- B1 dysprosium monoarsenide: r²SCAN vibrational free energy (50 K) 25 meV/atom, vibrational free energy (100 K) 20 meV/atom, vibrational free energy (200 K) -3 meV/atom, vibrational free energy (298 K) -36 meV/atom, vibrational free energy (600 K) -184 meV/atom, vibrational free energy (1000 K) -440 meV/atom
- orthorhombic MnFe3O5 (manganese iron oxide) (Cmcm, No. 63): r²SCAN+U vibrational free energy (50 K) 59 meV/atom, vibrational free energy (100 K) 58 meV/atom, vibrational free energy (200 K) 50 meV/atom, vibrational free energy (298 K) 33 meV/atom, vibrational free energy (600 K) -55 meV/atom, vibrational free energy (1000 K) -229 meV/atom